Task: estimate the r2SCAN+rVV10 result for P-6m2 MoP(10-10) on Pmn21 Cu2CdGeS4(110) (remark: this method failed a lab check: work of separation).
Answer: work of separation 0.595 J/m²

Q: What does r2SCAN+rVV10 give for R-3 CaSnF6(01-12) on Pnma LaYO3(110)?
A: The work of separation is 1.35 J/m², the shortest distance across is 1.95 Å and the interface dipole is 1.32 eV.